Compound; Space group; System; Functional; WF [eV]
HfTaBC; Cmcm; (010) surface; r²SCAN; 5.21